Simulation summary

1. Cd4OS3 in Pmn21, interstitial H: DD-RSH-CAM transition level ε(+/0) measured from the VBM 2.31 eV, transition level ε(+/0) measured down from the CBM 0.02 eV
2. K₂GeAs₂ in No. 72, interstitial arsenic: HSE transition level ε(+/0) measured from the VBM 0.38 eV, transition level ε(+/0) measured down from the CBM 1.19 eV, transition level ε(0/−) measured from the VBM 0.81 eV, transition level ε(0/−) measured down from the CBM 0.77 eV
3. Au₃In₀.₂₅Sc₀.₇₅ in No. 59, disordered solid solution: r²SCAN heat of mixing 6.6 meV per atom, mixing enthalpy interaction parameter 0.140 eV per shared site, D_calc 15.02 g/cm^3, deviation from Vegard's law, (V − V_Vegard)/V_Vegard 0.0 %
4. AgHg₂AlTe₄ in No. 121, hydrogen interstitial: r2SCAN+rVV10 with HSE06 band edges transition level ε(+/−) measured from the VBM 0.79 eV, transition level ε(+/−) measured down from the CBM 0.18 eV